GaAl3O6 [R3, rhombohedral], neutral point defect H_{i}, 40-atom supercell, referenced to the pure elements | SevenNet-l3i5 (machine-learned potential) | ΔEf 2.2 eV
GeSiN2O [P21, monoclinic], (100) slab, d_slab = 19.2 Å | DFT-LDA | E_vac − E_CBM 4.0 eV
WTiO4 [Cmmm] | DFT-LDA | electronic DOS in a window of about ±0.2 eV centered on the Fermi energy 0.622 states/eV per atom
GaAlO3 [R3c, rhombohedral], point defect In_{Ga}, substitution level 1/8 | DFT (PBE) (remark: doubtful: it includes the strain energy of another functional's geometry) | energy of substitution 1.1 eV
Li9Al4 [P-1, triclinic], point defect Ga_{Al} (site 1 of 2), substitution level 1/8 | DFT (PBEsol) | electronic DOS in a window of about ±0.4 eV centered on the Fermi energy 0.260 states/eV per atom
Al2GeSiO7 [Cm, monoclinic], (010) slab, d_slab = 3.9 Å | DFT (PBEsol) | calculated VBM–CBM gap 1.2 eV
octalithium plumbate (Li8PbO6) [R-3, rhombohedral], neutral point defect Va_{O}, 30 atoms per supercell | HSE06@PBE | calculated largest energy gap near the Fermi level 2.575 eV | calculated electronic gap between occupied and empty levels 2.575 eV
AgSe [F-43m], (110) surface, 12.4 Å film | DFT (PBE) (remark: doubtful: it includes the strain energy of another functional's geometry) | specific surface energy 0.3 J/m^2
Ru3Ir [Imm2, orthorhombic], (100) slab, d_slab = 6.7 Å | DFT (PBE) (remark: doubtful: it includes the strain energy of another functional's geometry) | specific surface energy 3.4 J/m^2
Ni2GeSi [Pmc21, orthorhombic], (010) slab, d_slab = 16.9 Å | DFT (PBEsol) | average nearest-neighbor distance 2.282 angstrom | film thickness (nucleus to nucleus) 15.40 angstrom | minimum atomic pair distance r_min 2.210 angstrom
Ti2HfCN2 [I4/mmm, tetragonal], neutral point defect N_{i}, 30-atom supercell, referenced to the pure elements | PET-MAD-S 1.6 (machine-learned potential) | ΔEf 3.1 eV
HgZnS2 [P3m1, trigonal], neutral point defect Va_{Hg}, 36-atom supercell, referenced to the pure elements | DFT-LDA (remark: doubtful: it includes the strain energy of another functional's geometry) | ΔEf 2.4 eV
Nb6HgSn [Pm-3, cubic] | DFT (PBE) (remark: doubtful) | electronic DOS in a window of about ±0.4 eV centered on the Fermi energy 1.299 states/eV per atom
γ-TiCu, (100) slab, d_slab = 7.7 Å | DFT (PBEsol) | density of states at the Fermi level 0.967 states/eV per atom
TaNbW2S8 [P1] | optB88-vdW (remark: doubtful) | electronic DOS in a window of about ±0.4 eV centered on the Fermi energy 0.412 states/eV per atom
RuSeTe [Pmn21, orthorhombic], (100) slab, d_slab = 9.8 Å | optB86b-vdW | electron work function 5.1 eV
Pb2SSe [R-3m, rhombohedral], point defect Cl_{Se}, substitution level 1/7 | DFT (PBE) | lattice parameter a 4.331 angstrom | unit-cell parameter c 21.29 angstrom | mean dopant-site bond length (CN = 6) 3.214 angstrom | per-atom volume change ΔV/V0 0.424 %
cubic SbNa3 [Fm-3m, cubic], (110) slab, d_slab = 10.7 Å | HSE06@PBE | valence band maximum below the vacuum level 3.6 eV; vs observed: SbNa3 (P63/mmc): ionisation energy = 3.1 eV (film, effective photoemission threshold of photocathode)
Ga4AlPAs4 [Imm2, orthorhombic], (100) slab, d_slab = 4.0 Å | PBEsol+D3 (remark: doubtful: it includes the strain energy of another functional's geometry) | specific surface energy 0.8 J/m^2
K3NaTe2 [P-4m2] | DFT-LDA | CBM effective mass 0.26 m_0
alpha-calcium pentafluoroaluminate, neutral point defect O_{i}, 28-atom supercell, referenced to the pure elements | SevenNet-l3i5 (machine-learned potential) | ΔEf 2.9 eV
tistarite (dititanium trioxide), (0001) slab, d_slab = 4.7 Å | DFT (PBEsol) (remark: doubtful: it includes the strain energy of another functional's geometry) | specific surface energy 1.2 J/m^2
W3MoS6O2 [Cm, monoclinic] | PBE+D3(BJ) | directionally averaged hole effective mass (harmonic mean) 0.698 m_0 | mixing enthalpy with respect to Imm2 W3MoS8 and Imm2 W3MoO8 57.44 meV atom⁻¹
MnAu2Al [Fm-3m, cubic] | DFT (PBE) | average volume per atom 16 Å3/atom